Computed values

| Formula | Space group | Case | Method | Remark | Result |
|---|---|---|---|---|---|
| amorphous Hf2Si2O5N2 network | - | reaction Si-N + NH3 → Si-NH2 + H-N of one molecule with one Si-N bond, at one 1.78 Å bond picked for a low transition state, with the attacked Si bonded to 2 O and 2 N, and the leaving N to 1 Si and 3 Hf at angles of 98°, 112° and 136° to the bond | PBE0-D3(BJ) on r²SCAN+rVV10 geometries | not checked against measurements; a learned potential made the glass; other bonds change too; the search is unsure in glasses with a metal | energy of the molecule beside the bond before it reacts (relative to the free gas and the empty glass) -0.55 eV |
| gaseous CoO(OH)2 | - | name: dihydroxooxocobalt | B2GP-PLYP-D3(BJ)//ωB97X-D3(BJ) | not checked against measurements; the double hybrid and the other functionals disagree; spin-contaminated; an electronic state is unsure | vertical ionization energy 11.38 eV |
| the gas-phase dissociation TaCl4(O2CH)⁻ → TaCl3(O2CH)⁻ + Cl | - | - | ωB97M-V//ωB97X-D3(BJ) | not checked against measurements; a ground state's spin is unsure | dissociation energy at 0 K 4.63 eV |
| Mo | Im-3m | interstitial F | PBEsol + defect scattering theory | - | residual resistivity in the dilute limit 7.52 μΩ cm per at.% |
| beta-Ga2O3 | - | H–H complex (H_{i}–H_{i}), in its lowest form at each charge | DFT-r2SCAN | not checked against measurements | relaxation volume (charge 0) 7.0 Å³; slope of the formation energy with tensile biaxial strain in the (001) plane (charge 0) -130 meV/%; slope of the formation energy with tensile strain under uniaxial stress along [100] (charge 0) -57 meV/% |
| tetragonal intermetallic Al$_3$Hf | #139 | Cl-on-Al substitution, Al 2b site, D0_22 structure | RPBE | not checked against measurements | formation energy relative to that of Cl's most stable site (extreme Al-rich limit, where a native defect costs no energy) 0.65 eV; formation energy relative to that of Cl's most stable site (extreme Hf-rich limit, where a native defect costs no energy) 0.00 eV; formation energy relative to that of Cl's most stable site (chemical potentials midway between their two extremes) 0.00 eV |
| amorphous indium gallium oxide with an atomic In:Ga ratio of 3:1 | - | In atom (with a share of the trapped electrons; neighbours O at 2.11, 2.17, 2.28 and 2.58 Å; nearest metal In at 2.79 Å; 2.97 Å from the defect) at an O vacancy holding one H (charge -1; as H on metal; the missing O was bonded to 3 In and 1 Ga; nearest metals Ga at 1.6 Å, In at 2.3 Å, In at 2.6 Å, In at 3.0 Å and In at 3.6 Å) | r²SCAN ΔSCF | not checked against measurements; a learned potential made the glass; it may ionize in a larger cell; metals trap two of the electrons, and in HSE06 such forms are almost never as stable as charge +1; without the cell's charged background, about 0.2 eV higher per unit of positive charge | core-level In 3d binding-energy shift (relative to its element's mean in the defect-free film) -0.54 eV |
| Re(0001) with 3.8 O per nm² on its terrace | - | etch step *ReO + *O → ReO2(g) (the Re is an adatom, and takes O from the terrace), 1.05 nm² cell | RPBE//r²SCAN+rVV10 | not checked against measurements; the open-shell product is less sure | overall barrier (largest rise from any state to a later one, desorption included) 4.31 eV |
| tetragonal AuPb3 | No. 121 | r2SCAN structure | DFT-HSE06 | - | product ρλ of resistivity and mean free path (constant mean free path, along a) 25.1 ×10⁻¹⁶ Ω m²; product ρλ of resistivity and mean free path (constant mean free path, along c) 14.7 ×10⁻¹⁶ Ω m²; product ρλ of resistivity and mean free path (constant mean free path, from the conductivity's mean over directions) 20.3 ×10⁻¹⁶ Ω m² |
| bare Cu(111) | - | (cyclopentadienyl)tris(dimethylamido)hafnium adsorbed on a full inhibitor layer of methanesulfonic acid (bound by MeSO3H → CH3SO3* + ½ H2; 5.4 per nm²), less one molecule per cell,, 1.48 nm² cell | transition-state theory on rev-vdW-DF2//r²SCAN+rVV10 | not checked against measurements; the reference layer relaxed to a lower form; with estimated vibrations | log10 of the rate constant of molecular desorption in s⁻¹ (150 °C) 11.8 |
| clean a-Al2O3 slab | - | surface Al atom (bonded to 3 O, and to S of the adsorbate; 0.2 Å below the adsorbate-free surface's top heavy atom) beside intact adsorbed H2S, coverage 0.90 per nm² | HSE06 ΔSCF on r²SCAN+rVV10 geometries | its lab check passed, but had no case like this; one small patch, and a learned potential made the glass; its calibration, in a metal, may not carry over; at best metastable, as a reacted form is lower | core-level Al 2p3/2 binding energy (from the vacuum level of the adsorbate-free surface, calibrated to one measured line) 79.44 eV |
| monoclinic InGaZnO4 | No. 10 | Mn at the Ga position (Mn_{Ga}), Ga and Zn ordered in rows, charge +2, spin 1, about Cs symmetry, nucleus: In with 6 O at 2.15 to 2.34 Å, 3.61 Å from the atom with the most spin | r²SCAN on HSE06 geometries | the isotropic part lacks core polarization | isotropic ¹¹⁵In hyperfine coupling a 7.28 MHz; axial ¹¹⁵In hyperfine coupling b (A∥ = a + 2b) 1.52 MHz |
| electron-impact ion-pair formation from gas-phase RuO2Br giving RuO2⁺ and Br⁻ | - | - | PBE0-D3(BJ)//ωB97X-D3(BJ) | not checked against measurements | thermochemical threshold energy at 0 K 9.51 eV |
| diamond cubic Si | Fd-3m | Zn on Si's site next to interstitial F, charge 0, spin 1/2, about Cs symmetry, nucleus: Si with 1 Zn at 2.32 Å and 3 Si at 2.32 to 2.35 Å, 4.12 Å from the atom with the most spin, mean of 2 alike | DFT-HSE06 | - | net spin on the atom (in its Voronoi cell) 0.046 electrons; net s spin on the atom (in its PAW sphere) 0.002 electrons; net p spin on the atom (in its PAW sphere) 0.018 electrons; net d spin on the atom (in its PAW sphere) 0.002 electrons |
| MoOCl4 adsorbed on 4H-SiC(0001), with one OH on each top Si atom | - | coverage 1.02 per nm², intact | RPBE-D3//r²SCAN+rVV10 | not checked against measurements; the gap nearly closes, so it's sensitive to the cell and method; an idealized termination | adsorption energy (negative if bound) -0.55 eV |
| Ti(N(CH3)2)2(NH2)Cl adsorbed on N/Ti-terminated TiN(100) | - | - | rev-vdW-DF2 | this method missed its lab check | formation energy (against Ti(s), CH4(g), NH3(g), HCl(g) and H2(g)) -2.45 eV |
| bare Rh(111) surface | - | surface Rh atom (bonded to 9 Rh, and to Mo of the adsorbate; 0.1 Å above the adsorbate-free surface's top heavy atom) beside the adsorbed product of the step MoF6 → MoF5* + F*, coverage 1.01 per nm² | r²SCAN+rVV10 | the product may have lower forms | shortest bond length Rh-Rh 2.67 Å; longest bond length Rh-Rh 2.78 Å; bond length Rh-Mo (to the adsorbate) 2.25 Å |
| surface reaction MoO(NH2)Cl4(ads) + H(ads) → MoO(NH2)Cl3(ads) + HCl(ads) on Mo/N-terminated β-Mo2N(001) | - | - | optB88-vdW//rev-vdW-DF2 | this method puts whole depositions too far uphill | reaction energy (each species adsorbed separately) -0.55 eV |
| polar orthorhombic HfO2 (space group Pca2₁) | - | clamped to the polar phase's (111) plane at +1% biaxial strain, in its own lowest orientation | HSE06 on r²SCAN+rVV10 geometries | not checked against measurements | highest filled level relative to the polar Pca21 film's (aligned at the anions) 0.00 eV; lowest empty level relative to the polar Pca21 film's (aligned at the anions) 0.00 eV |
| the reaction CCCC* → CCC* + C* on Si-terminated Mo3Si(110) | - | - | harmonic transition-state theory on optB88-vdW//rev-vdW-DF2 | the same calculation in rev-vdW-DF2 missed its lab check on barriers | log10 of the forward rate constant in s⁻¹ (200 °C) -5.6; log10 of the forward rate constant in s⁻¹ (300 °C) -2.2; log10 of the forward rate constant in s⁻¹ (400 °C) 0.2; log10 of the backward rate constant in s⁻¹ (300 °C, per site at unit coverages) 5.1 |
| hydroxylated m-ZrO2(-111) with 4.5 bridging OH/nm² | - | reaction O-H* + MoO2Cl2 → O-MoO2Cl* + HCl at a full inhibitor layer of (dimethylamino)trimethylsilane (bound by SiMe3(NMe2) + H* → SiC3H9* + C2H7N; 3.0 per nm²), less one molecule per cell,, 1.33 nm² cell, gas at 10 Pa | transition-state theory on ωB97M-V//r²SCAN+rVV10 | not checked against measurements; from a constrained structure, not a true saddle; the products lie above the transition state; with estimated vibrations | log10 of the reaction probability per collision (400 °C) 0.0 |
| free pair of neutral argon and tantalum atoms | - | lowest electronic state found, relative to the separate atoms | scalar-relativistic LDA | not checked against measurements; lacks spin-orbit coupling, which matters here | interaction energy (1.6 Å apart) 11.43 eV; interaction energy (1.8 Å apart) 4.717 eV; interaction energy (2 Å apart) 1.744 eV; interaction energy (2.2 Å apart) 0.561 eV; interaction energy (2.4 Å apart) 0.133 eV; interaction energy (2.6 Å apart) -0.012 eV |
| the reaction Pt(cyclo[CH2CH2CHCHCH2CHCHCH])* → Pt* + cyclo[CH2CH2CHCHCH2CHCHCH]* on Si-terminated PtSi(011) (axes b < a < c) | - | - | rev-vdW-DF2 | this method missed its lab check; a much lower path may exist; no saddle, and the path may rise further | energy of the proposed path's top above the adsorbed reactant 1.35 eV |
| free pair of neutral aluminum and lead atoms | - | lowest electronic state found, relative to the separate atoms | scalar-relativistic CCSD(T) | not checked against measurements | interaction energy (0.6 Å apart) 895.7 eV; interaction energy (0.7 Å apart) 542.6 eV; interaction energy (0.8 Å apart) 341.7 eV; interaction energy (0.9 Å apart) 215.3 eV |
| alpha-quartz SiO2 | - | oxygen–silicon divacancy (Vac_{O}–Vac_{Si}), net spin 0 μB at charge +2 and 1 μB at charge +1, in a metastable form at charge +2 | HISS | a lower electronic state was found; it has rearranged away from the named sites; one charge is never the lowest (negative U); an unsure charge correction | mass-weighted displacement ΔQ between the charge states (+2/+1) 19.20 amu^½ Å; largest displacement of an atom between the charge states (+2/+1) 1.37 Å |
| a shorted capacitor of tetragonal (P4mm) BaTiO3 (001) between Fe(001) electrodes | - | 17 cation planes thick, ending in BaO, bcc Fe strained to fit the film, abrupt single-domain model, planes counted from the interface that the polarization points away from | r²SCAN+rVV10 | not checked against measurements | density of states at the Fermi level in cation plane 13 0.0097 per eV per cation; density of states at the Fermi level in cation plane 14 0.80 per eV per cation; density of states at the Fermi level in cation plane 15 0.0089 per eV per cation; density of states at the Fermi level in cation plane 16 0.65 per eV per cation; density of states at the Fermi level in cation plane 17 0.018 per eV per cation |
| the reaction H2* → 2 H* on Ir(111) precovered with 15.5 Zn per nm² | - | 1.03 nm² cell | rev-vdW-DF2 | this method missed its lab check on clean surfaces' barriers; only an estimate, as no saddle converged; the clean surface's value is doubtful; it binds differently on the clean surface | energy of the transition state less that on the clean surface, both relative to the gas 1.42 eV |
| electron-impact ion-pair formation from gas-phase SbBr2 giving SbBr⁺ and Br⁻ | - | - | r²SCAN-D4//ωB97X-D3(BJ) | not checked against measurements | thermochemical threshold energy at 0 K 7.73 eV |
| SiO2 on the {0001} faces of 4H-SiC | - | Si atom (bonded to 3 O at 1.62 to 1.64 Å and 1 C at 1.87 Å; 3.2 Å from the defect's centre; 1.2 Å into the amorphous SiO2 from the interface at the C face (000-1) of 4H-SiC) at interstitial H (charge 0; spin moment 1 μB; 0.3 Å into the amorphous SiO2 from the interface at the C face (000-1) of 4H-SiC) in a stack | PBEsol ΔSCF on HSE06 geometries | atoms' shifts narrowly missed their lab check; one small model of the interface; the mean of any spin-split line; the frozen core made Si's shifts 12% too large in test molecules; includes this model's interface dipole | core-level Si 2p binding-energy shift (relative to the mean line inside the 4H-SiC without the defect) 1.75 eV |
| adsorbed Ru4 cluster on the basal plane of monolayer 1T-HfS2 | - | lowest form found, unreacted with the surface | HSE06+D3(BJ)//r²SCAN+rVV10 | the same calculation in r2SCAN+rVV10 missed its lab check; a much lower form may have been missed; rests on an intact structure that is metastable against reacting with the surface; the flat form isn't level | energy to split into adsorbed clusters of 2 and 2 atoms 1.84 eV |
| C impurity at the coincidence interface of (111)-oriented Cu and (0001)-oriented Ti | - | one solute atom per 0.66 nm², matched at 4:3 surface cells, rotated by 30°, Ti strained by -0.6% and -0.6% | DFT-r2SCAN | this method missed its lab check; an idealized interface, with no sites tried inside the Ti; a lower, rearranged form isn't counted; the conductor would break within itself first | Rice-Wang change in the work of separation per solute atom (negative if embrittling) (solute on the Cu fracture surface) 1.99 eV; change in the work of separation per area (solute on the Cu fracture surface) 0.48 J/m² |
| amorphous indium zinc oxide with an atomic In:Zn ratio of 5:1 | - | O atom (neighbours In at 2.17 Å (which has 6 O), In at 2.19 Å (5 O), In at 2.25 Å (5 O), In at 2.41 Å (6 O); 1.79 Å from the defect) at an O vacancy (charge +2; the missing O was bonded to 4 In; nearest metals In at 2.1 Å, In at 2.2 Å, In at 2.3 Å, In at 2.3 Å and In at 3.4 Å) | LAK on r²SCAN geometries | such values missed their lab check; a learned potential made the glass; includes a lasting rearrangement of the glass | quadrupole coupling C_Q of ¹⁷O -3.16 MHz; field-gradient asymmetry η 0.65 |